First-principles data

1. hydroxylated m-ZrO$_{2}$(-111) surface (4.5 bridging OH/nm²), reaction O-H* + Ru(EtCp)(dmpd) → O-Ru(EtCp)* + Hdmpd (Ru(EtCp)(dmpd) = (2,4-dimethylpentadienyl)(ethylcyclopentadienyl)ruthenium), 1.33 nm² cell, gas at 10 Pa: transition-state theory on r²SCAN+rVV10 (remark: not checked against measurements) k$_{B}$ T² d ln k$_{des}$/dT for the gaseous product at 250 °C 0.72 eV, log₁₀ of the Arrhenius prefactor for desorption of the gaseous reaction product, in s⁻¹, at 250 °C 19.0, log10(k$_{des}$/s⁻¹) of the gaseous product at 250 °C 12.1
2. amorphous TiO2 with 4.1 OH per nm², carrying the product of O-H* + MoCp2H2 → O-MoH(C5H5)2* + H2, reaction MoH(C5H5)2* + H2 → MoH2(C5H5)2* + H* (with that H on an atom that held the fragment, and then MoC10H12 leaves to the gas), 1.46 nm² cell, gas at 10 Pa: transition-state theory on HSE06-D3(BJ)//r²SCAN+rVV10 (remark: not checked against measurements; one patch of a glass that a learned potential made; with estimated vibrations) k$_{B}$ T² d ln k$_{des}$/dT for the gaseous product at 250 °C 1.38 eV, log10(k$_{des}$/s⁻¹) of the gaseous product at 250 °C 4.8
3. wurtzite CoO(0001) with 5.7 bridging OH per nm² (a model of cobalt's native oxide), reaction O-H* + SiMe2(NMe2)2 → O-SiMe2(NMe2)* + HNMe2 (SiMe2(NMe2)2 = bis(dimethylamino)dimethylsilane), 1.40 nm² cell, gas at 10 Pa: transition-state theory on optB88-vdW//r²SCAN+rVV10 (remark: not checked against measurements; this method nearly closes the oxide's gap; with estimated vibrations) k$_{B}$ T² d ln k$_{des}$/dT for the gaseous product at 250 °C 0.40 eV, log10(k$_{des}$/s⁻¹) of the gaseous product at 250 °C 12.5
4. AlN(0001), with NH2 on three in four of the top Al atoms and NH3 on the rest, carrying the product of N-H* + MoO2(acac)2 → N-MoO(OH)(acac)2*, reaction MoO(OH)(acac)2* + H2 → MoHO(OH)(acac)* + Hacac, 1.00 nm² cell, gas at 10 Pa: transition-state theory on ωB97M-V//r²SCAN+rVV10 (remark: not checked against measurements; the polar slab has an unscreened field; the precursor's own reaction is doubtful; with estimated vibrations) k$_{B}$ T² d ln k$_{des}$/dT for the gaseous product at 250 °C 0.94 eV, log10(k$_{des}$/s⁻¹) of the gaseous product at 250 °C 8.1